[DFT (r2SCAN)] amorphous Ga2O3, O atom (bonded to 3 Ga at 1.85 to 1.92 Å) (the higher in coupling of 2 such), non-defective cell, melt-quench realization 2 (remark: such values missed their lab check; a learned potential made the glass): quadrupole coupling C_Q of ¹⁷O = 7.02 MHz, field-gradient asymmetry η = 0.31
[r2SCAN on r2SCAN+rVV10 geometries] Si in place of Hf paired with a vacancy of O at the 180° domain wall on (010) in polar orthorhombic (Pca21) Hf0.5Zr0.5O2, with the tetragonal pattern reversed and the polar layers in register, which is locally Pbca, cations ordered in planes that alternate along c, charge 0, defect at (0, 0, 0) and (0.25, -0.25, 0.25) of the non-polar parent's cell, 3-fold O site, one defect per 53 Å² of wall (remark: not checked against measurements; the defect partly reverses its neighbours): binding energy to the wall (positive if they attract) = -0.027 eV, size of its energy difference between the two domains = 0.000 eV
[hybrid DFT (HSE06)] MgZn2-type KNa2, r2SCAN-optimized geometry (remark: a lower, magnetic state may exist): product ρλ of resistivity and mean free path (constant mean free path, along a) = 23.3 ×10⁻¹⁶ Ω m², product ρλ of resistivity and mean free path (constant mean free path, along c) = 22.7 ×10⁻¹⁶ Ω m², product ρλ of resistivity and mean free path (constant mean free path, from the conductivity's mean over directions) = 23.1 ×10⁻¹⁶ Ω m²
[transition-state theory on r2SCAN+rVV10] amorphous Si3N4 surface with 4.3 NH2 nm⁻² and 4.3 NH nm⁻², tetrakis(ethylmethylamido)hafnium adsorbed, 2.33 nm² surface unit cell (remark: not checked against measurements; one patch of a glass that a learned potential made; the slab has a lower form): Arrhenius activation energy of molecular desorption (250 °C) = 1.14 eV, log10 of the prefactor of molecular desorption in s⁻¹ (250 °C) = 21.3, log10 of the rate constant of molecular desorption in s⁻¹ (150 °C) = 7.7, log10 of the rate constant of molecular desorption in s⁻¹ (250 °C) = 10.4, log10 of the rate constant of molecular desorption in s⁻¹ (350 °C) = 12.1
[DFT (r2SCAN)] amorphous In-Ga-Zn oxide (In:Ga:Zn = 1:1:4), O atom (bonded to 1 In and 3 Zn; 3.00 Å from the defect) at an O vacancy (charge 0; the missing O was bonded to 4 Zn; nearest metals Zn at 1.5 Å, Zn at 1.8 Å, Zn at 1.9 Å, Zn at 2.8 Å and Zn at 3.3 Å) (remark: not checked against measurements; a learned potential made the glass; with the core hole its sign may differ): initial-state O 1s binding-energy shift (relative to its element's mean in the defect-free film) = -0.46 eV, initial-state O 1s binding-energy shift (relative to the same atom without the defect) = -0.06 eV
[rev-vdW-DF2] *AlCl2I → *AlClI + *Cl on Al3Ti(110) (Al-terminated) (remark: this method puts whole depositions too far uphill): reaction energy (each species adsorbed separately) = 0.16 eV
[r2SCAN-D4//ωB97X-D3(BJ)] gaseous GeCl4(py), name: tetrachloro(pyridine)germanium (remark: not checked against measurements; DFT may falsely share the charge between the ion's pieces): adiabatic ionization energy (the cation is in loosely held pieces) = 8.56 eV
[r2SCAN on HSE06 geometries] monoclinic hafnium oxide (space group P21/c), cobalt at the hafnium position, charge +1, spin 1, about C1 symmetry, nucleus: Hf with 7 O at 2.03 to 2.24 Å, 3.11 Å from the atom with the most spin (remark: hardly checked against measurements for such a metal; a lower, rearranged state exists; the ground state is unsure; the isotropic part lacks core polarization): isotropic ¹⁷⁷Hf hyperfine coupling a = 3.58 MHz, axial ¹⁷⁷Hf hyperfine coupling b (A∥ = a + 2b) = 0.51 MHz